DFT results

[TM] tetragonal MoZrO4(110) [No. 141], t_film = 3.5 Å: electron affinity = 3.06 eV